Computed values

Q: What does r2SCAN+D3(BJ) give for C2H7N3S2 (space group P-1, triclinic)?
A: The calculated lowest direct band-gap energy E_dir is 1.670 eV.